compound, symmetry, case, functional, remark, interatomic distance of the Al-Al neighbours stretched most by the load at 14% biaxial strain [Å], interatomic distance of the Al-Al neighbours stretched most by the load at 16% biaxial strain [Å], interatomic distance of the Al-Al neighbours stretched most by the load at 18% biaxial strain [Å], interatomic distance of the Al-Al neighbours stretched most by the load at 20% biaxial strain [Å], interatomic distance of the Al-Al neighbours stretched most by the load at 22% biaxial strain [Å]
Al, "Fm-3m, cubic", "under equibiaxial tensile strain in the (110) plane, relaxed along the normal", r2SCAN meta-GGA, past the first instability in r2SCAN, 3.215, 3.271, 3.328, 3.384, 3.440